With r2SCAN, we obtain for rhenium iridium boride (Re4Ir5B) [P-6m2] a volume of 14 Å³/atom.

Calculations on In5BiSe [C2/m] with r2SCAN+rVV10 yield a volume of 29 Å³/atom.

Calculations on zinc gallium sulfide (ZnGa2S4) [P-42m] with r2SCAN yield a volume of 21 Å³/atom.

With r2SCAN+U, we obtain for manganese iron vanadium fluoride (MnFeVF6) [C2] a volume of 12 Å³/atom.

With r2SCAN, we obtain for yttrium zinc ruthenium oxide (Y2ZnRuO6) [P2_1] a volume of 13 Å³/atom.

With r2SCAN, we obtain for TiGe2N4 [P2_1/m] (no spin) a volume of 13 Å³/atom.

With r2SCAN+rVV10, we obtain for gold fluoride (AuF4) [P2_1/c] a volume of 13 Å³/atom.

With r2SCAN, we obtain for tantalum rhodium germanide (TaRh3Ge3) [Ia-3d] a volume of 16 Å³/atom.

With r2SCAN+rVV10, we obtain for Y2Cr2S5 [Pnma] a volume of 20 Å³/atom.

Calculations on bismuth gallium selenide (Bi3GaSe6) [P3m1] with r2SCAN+rVV10 yield a volume of 28 Å³/atom.

Calculations on yttrium cobalt silicide (Y4CoSi2) [Pm] with r2SCAN yield a volume of 23 Å³/atom.

Calculations on bismuth copper indium telluride (BiCu2InTe4) [R-3m] with r2SCAN+rVV10 yield a volume of 25 Å³/atom.